IrRhAl2(110) surface [Fm-3m, No. 225], film thickness 6.3 Å | hybrid DFT (HSE06) (remark: doubtful: it includes the strain energy of another functional's geometry) | γ_surf 2.21 J/m²
AlBNP(11-20) surface [P3m1, No. 156], film thickness 4.7 Å | DFT-LDA (remark: doubtful: it includes the strain energy of another functional's geometry) | γ_surf 1.72 J/m²
VW2 [I4/mmm], (001) surface, 9.2 Å film | TM (remark: doubtful: it includes the strain energy of another functional's geometry) | γ_surf 4.83 J/m²
La4CoBi2(100) surface [I4/mmm, No. 139], film thickness 7.4 Å | SOGGA (remark: doubtful: it includes the strain energy of another functional's geometry) | γ_surf 0.87 J/m²
Pd4Te(110) surface [P-42_1c, No. 114], film thickness 7.6 Å | PET-OMat-S (machine-learned potential) | γ_surf 0.97 J/m²
Nb(10-10) surface [P6_3/mmc, No. 194], film thickness 9.4 Å | MACE-MPA-0 (machine-learned potential) | γ_surf 1.79 J/m²; vs experiment: Nb (Im-3m): mean surface energy 2.1 J/m² (high temperature, near melting point)
Ti2As(001) surface [Pnma, No. 62], film thickness 8.1 Å | DFT (PBEsol) | γ_surf 2.00 J/m²
CaAl2Si2-type BaMg2As2(11-20) surface, film thickness 13.4 Å | DFT (PBEsol) | γ_surf 0.74 J/m²
ZrMoSi(100) surface [Pnma, No. 62], film thickness 6.9 Å | DFT (PBEsol) | γ_surf 3.11 J/m²
InAlPAs(100) surface [Pmn2_1, No. 31], film thickness 8.2 Å | DFT (PBEsol) | γ_surf 0.73 J/m²
Nb6Mo5Al [Immm], (001) surface, 20.3 Å film | optPBE-vdW (remark: doubtful: it includes the strain energy of another functional's geometry) | γ_surf 2.71 J/m²
Sc3Ir2In3(10-10) surface [P-62m, No. 189], film thickness 12.8 Å | HISS (remark: doubtful: it includes the strain energy of another functional's geometry) | γ_surf 1.74 J/m²
Tl2GeF6 [Fm-3m], (110) surface, 6.0 Å film | hybrid DFT (HSE06) (remark: doubtful: it includes the strain energy of another functional's geometry) | γ_surf 0.08 J/m²
TiPdCuIn [F-43m], (110) surface, 8.9 Å film | DFT-LDA (remark: doubtful: it includes the strain energy of another functional's geometry) | γ_surf 1.89 J/m²
AgOF(010) surface [C2/m, No. 12], film thickness 9.6 Å | DFT-LDA (remark: doubtful: it includes the strain energy of another functional's geometry) | γ_surf 0.23 J/m²
GaAl4P4As(010) surface [Cm, No. 8], film thickness 3.9 Å | LAK (remark: doubtful: it includes the strain energy of another functional's geometry) | γ_surf 0.77 J/m²
Sc2Cu2In(100) surface [P4/mbm, No. 127], film thickness 14.3 Å | DFT-LDA (remark: doubtful: it includes the strain energy of another functional's geometry) | γ_surf 1.72 J/m²
SrHN(010) surface [Cmcm, No. 63], film thickness 12.6 Å | DFT-LDA (remark: doubtful: it includes the strain energy of another functional's geometry) | γ_surf 0.70 J/m²
KAgInCl6 [C2], (100) surface, 6.9 Å film | DFT-LDA (remark: doubtful: it includes the strain energy of another functional's geometry) | γ_surf 0.22 J/m²
Ni3Fe [R-3m], (11-20) surface, 6.2 Å film | hybrid DFT (HSE06) (remark: doubtful: it includes the strain energy of another functional's geometry) | γ_surf 1.54 J/m²
RhNiCuZn(110) surface [F-43m, No. 216], film thickness 10.2 Å | MACE-MPA-0 (machine-learned potential) | γ_surf 1.53 J/m²
Ag3Cu2Al3(11-20) surface [R3m, No. 160], film thickness 5.7 Å | EAM (force field) | γ_surf 1.18 J/m²
Co3Ge2(10-11) surface [R-3m, No. 166], film thickness 4.2 Å | DFT (r2SCAN) (remark: doubtful) | γ_surf 1.32 J/m²
Sr3SiO [Pnma], (100) surface, 10.6 Å film | DFT (r2SCAN) | γ_surf 0.64 J/m²